Calculated properties

Q: What does PBEsol give for the band of the skeletal bend at Mo bonded to Cl and three O (mixed with the torsion of OH bonded to Si; 2 modes per cell) at the reacting site after the step O-H* + MoO2Cl2 → O-MoO2Cl* + HCl on Si(111), with one OH on each top Si atom (1.2 nm² cell) (remark: not checked against measurements; an idealized termination; the product may have lower forms; rough, from few k-points)?
A: The in-plane infrared intensity I$_x$ + I$_y$ per cell is 340 km/mol.

Task: estimate the r2SCAN result for Ag (space group Fm$\bar{3}$m) (sheared along [110] on (001), cell otherwise free to relax).
Answer: strain normal to the shear plane at 1.4% shear strain 0.0 %, strain normal to the shear plane at 3.5% shear strain 0.5 %, strain normal to the shear plane at 7% shear strain 1.6 % and strain normal to the shear plane at 10.5% shear strain 3.0 %

Q: What does r2SCAN on r2SCAN+rVV10 geometries give for an N atom (in C6H16HfN2O; bonded to 2 C and Hf; N-C 1.44 to 1.45 Å, N-Hf 2.16 Å) of the adsorbed product of the step O-Hf(NEtMe)3* + O → O-HfO(NEtMe)2* + NEtMe (earlier: Hf(NEtMe)4 binds at O-H and loses NEtMe as HNEtMe) on α-cristobalite SiO2(101) with 4.9 single silanols per nm² (coverage 0.61 per nm²) (remark: the product may have lower forms)?
A: The ground-state Bader charge of N is -1.07 e and the ground-state spin moment on the nitrogen atom is 0.46 μB.

Task: estimate the B2GP-PLYP-D3(BJ)//ωB97X-D3(BJ) result for gaseous NbCl4(NHtBu) (name: (tert-butylamido)tetrachloroniobium) (remark: not checked against measurements; the ion is at best metastable).
Answer: IE_ad 8.61 eV

Task: estimate the HSE06 result for $\mathrm{K_{Zr}}$ in HfZrO$_4$ (space group P2$_1$) (ordered alloy) (remark: the carriers may be the host's own; a charge may not be stable).
Answer: most positive stable charge 3 e

Task: estimate the r2SCAN ΔSCF on HSE06 geometries result for a Si atom (bonded to 4 Si at 2.34 to 2.36 Å; 3.0 Å from the defect's centre; 6.5 Å into the Si from the interface) at interstitial H (charge +1; 7.0 Å into the Si from the interface) in a stack of SiO$_2$-on-silicon system with (001) substrate orientation (remark: atoms' shifts narrowly missed their lab check; one small model of the interface; the frozen core made Si's shifts 12% too large in test molecules).
Answer: Si 2p core-level shift (CLS) referenced to the same atom in the defect-free cell 0.42 eV

Q: What does r2SCAN with a full core hole give for an O atom (neighbours Ga at 1.91 Å (which has 5 O), Zn at 2.01 Å (5 O), Zn at 2.06 Å (4 O), Zn at 2.07 Å (4 O); 2.72 Å from the defect) at an O vacancy (charge 0; the missing O was bonded to 2 Ga and 1 Zn; nearest metals Ga at 1.5 Å, Ga at 1.6 Å, Zn at 2.3 Å, Zn at 3.3 Å and Ga at 3.6 Å) in non-crystalline Ga-Zn oxide of metal composition Ga:Zn = 1:1 (1 eV broadening, energies calibrated against the measured ZnO peak) (remark: such values missed their lab check; a learned potential made the glass)?
A: The rising-edge energy at 0.25 Mb in the O K-edge absorption spectrum is 531.85 eV, the E$_{centroid}$ (O K-edge XAS, 528–548 eV) is 538.84 eV, the O K-edge XAS peak position (1st of 2 peaks) is 534.5 eV and the O K-edge XAS peak position (peak 2 of 2) is 540.2 eV.

Q: What does HSE06 give for the $\mathrm{S_{N}}$-$\mathrm{v_{N}}$ associate in 2H-AlN (charge -1, spin 1/2, about C1 symmetry, nucleus: N with 4 Al at 1.86 to 1.97 Å, 4.7 Å from the atom with the most spin)?
A: The isotropic ¹⁴N hfcc is 22.1 MHz, the axial part b of the ¹⁴N hyperfine interaction (A∥ = a$_{iso}$ + 2b) is 1.72 MHz, the ¹⁴N nuclear quadrupole coupling constant is -0.43 MHz, the EFG asymmetry parameter η is 0.36, the atomic spin population (Voronoi partitioning) is 0.041 electrons and the integrated s spin density inside the atomic PAW sphere is 0.007 electrons.

Task: estimate the harmonic transition-state theory on optB88-vdW//rev-vdW-DF2 result for *AlHF$_2$ → *AlHF + *F over Ir(111) (remark: the same calculation in rev-vdW-DF2 missed its lab check on barriers; a bond is so stretched that an adsorbate may be little more than its pieces; no saddle was found on the path).
Answer: lg(k$_{fwd}$/s⁻¹) at 200 °C 0.6, lg(k$_{fwd}$/s⁻¹) at 300 °C 2.9 and lg(k$_{fwd}$/s⁻¹) at 400 °C 4.5

Q: What does LAK on r2SCAN geometries give for an O atom (bonded to 2 In and 2 Zn; 3.98 Å from the defect) at interstitial H (charge +1; as a hydroxyl; nearest metals Zn at 2.4 Å, Zn at 2.5 Å, Zn at 2.5 Å, In at 2.8 Å and Zn at 2.9 Å) in amorphous In-Zn oxide (In:Zn = 2:1) (remark: such values missed their lab check; a learned potential made the glass)?
A: The ¹⁷O quadrupolar coupling constant C_Q is 2.10 MHz.

Q: What does harmonic transition-state theory on rev-vdW-DF2 give for the reaction Rh(Me-amd)(CO)2* → Rh(CO)2* + Me-amd* on Rh(111) precovered with 23.5 B per nm² (1.57 nm² cell, Me-amd: N,N'-dimethylacetamidinate) (remark: this method missed its lab check on clean surfaces' barriers; the layer has a lower arrangement that the search missed; the surface itself rearranges; the search may have missed a lower arrangement of the layer; DFT didn't follow the whole path; may be too fast, as any rise to the separated fragments isn't counted)?
A: The log10 of the reactive sticking coefficient at 300 °C is 0.0.

Q: What does PBE0-D3(BJ)//ωB97X-D3(BJ) give for the reactant complex of the gas-phase addition MoO2(acac)2 + N2H4 → MoO(NH2NH)(acac)2(OH) (singlet; acac: acetylacetonate) (remark: not checked against measurements)?
A: The relative enthalpy at 298 K (vs. separated reactants) is -33.5 kJ/mol.